DFT results

With PBEsol on HSE06 geometries, we obtain for the model's 3 Si atoms bonded to three Si and one H in the Si in a stack of SiO2 on (001)-oriented Si (remark: atoms' shifts narrowly missed their lab check; one small model of the interface; the frozen core made Si's shifts 12% too large in test molecules) an average Si 2p binding-energy shift in the initial-state approximation, referenced to the mean of the interior Si atoms of -0.12 eV, a lowest initial-state Si 2p BE shift with respect to the average line position in the Si interior of -0.18 eV and a maximum initial-state contribution to the Si 2p binding-energy shift relative to the average line in the Si interior of -0.03 eV.

Calculations on the model's 11 Si atoms bonded to three C and one O in the 4H-SiC in a stack of SiO2/4H-SiC (polar faces) with PBEsol on HSE06 geometries (remark: atoms' shifts narrowly missed their lab check; one small model of the interface; the frozen core made Si's shifts 12% too large in test molecules) yield a mean initial-state Si 2p binding-energy shift (relative to the mean line inside the 4H-SiC) of 0.24 eV, a lowest initial-state Si 2p binding-energy shift (relative to the mean line inside the 4H-SiC) of -0.08 eV and a highest initial-state Si 2p binding-energy shift (relative to the mean line inside the 4H-SiC) of 0.52 eV.

With PBEsol on HSE06 geometries, we obtain for the model's 2 Si atoms bonded to three Si and one O in the Si in a stack of HfO2 on (001)-oriented Si (remark: atoms' shifts narrowly missed their lab check; one small model of the interface; the frozen core made Si's shifts 12% too large in test molecules) an average Si 2p binding-energy shift in the initial-state approximation, referenced to the mean of the interior Si atoms of 0.28 eV, a lowest initial-state Si 2p BE shift with respect to the average line position in the Si interior of 0.24 eV and a maximum initial-state contribution to the Si 2p binding-energy shift relative to the average line in the Si interior of 0.32 eV.